With DFT (r2SCAN), we obtain for ZrTa₅C₆ in C2/m an interband ε2 at 0.5 eV of 43, an interband ε2 at 0.75 eV of 15, an interband ε2 at 1 eV of 11, an interband ε2 at 1.25 eV of 12, an interband ε2 at 1.5 eV of 9.9 and an interband ε2 at 2 eV of 6.8.
Calculations on YAu2Ga3 in C2/m with DFT (r2SCAN) yield an interband ε2 at 0.5 eV of 77, an interband ε2 at 0.75 eV of 46, an interband ε2 at 1 eV of 36, an interband ε2 at 1.25 eV of 30, an interband ε2 at 1.5 eV of 27 and an interband ε2 at 2 eV of 26.